Computed values

Compound & Space group & Case & Method & Modulus of rigidity [GPa] & Young's modulus [GPa] & lab value \\
\hline
AgSbSe₄Tl₂ & C2/c & - & r²SCAN+rVV10 & 16 & 43 & - \\
B₂F₇Na & C2 & - & DFT (r2SCAN) & 9 & 23 & - \\
AsBe₂Ca₂P₃ & Pm & - & DFT (r2SCAN) & 51 & 123 & - \\
Cu₂KSe₄Ta & Ama2 & - & DFT (r2SCAN) & 10 & 26 & - \\
Re2RuB2 & P63/mmc & no spin & DFT (r2SCAN) & 196 & 498 & - \\
Cu2AsO4 & I-42m & - & DFT (r2SCAN) & 28 & 74 & - \\
Sc4BeSi5 & P4/m & - & DFT (r2SCAN) & 61 & 153 & - \\
rock-salt cobalt monoxide & Fm3̄m & - & r²SCAN+U & 79.7 & 210 & shear modulus 70 GPa, Young's modulus 186 GPa (cubic, polycrystal, 293 K) \\